Formula  Case  Functional  Remark  Bonded Zn–C distance [angstrom]  Shortest Zn–O bond length to the surface [angstrom]  Longest Zn–O bond length to the surface [angstrom]  Δz above the uppermost heavy atom of the adsorbate-free surface [angstrom]
hydroxylated wz-ZnO(0001) (5.6 μ-OH nm⁻²)  Zn atom (in C2H5Zn; bonded to C, and to 2 O of the surface) of reacted ZnEt2 (split into C2H5Zn (on O) and C2H5 (on Zn)), coverage 0.92 per nm²  r²SCAN+rVV10  the slab has an unscreened polarization field; other products may be lower  1.95  1.89  1.99  1.8